Within r²SCAN+D3(BJ)-ATM, the aluminum gallium selenide AlGaSe5 (I-4, tetragonal) (external pressure of 2 GPa) (remark: without LO-TO splitting) is found to have a top zone-centre optical mode of 393 cm^-1.